First-principles data

1. GeO<sub>12</sub>Si<sub>2</sub>Sn<sub>3</sub> (P2): HSE03 (remark: doubtful: it includes the strain energy of another functional's geometry) ΔE<sub>mix</sub> vs. P2 SnSiO<sub>4</sub> and P2 SnGeO<sub>4</sub> -5.194 meV/atom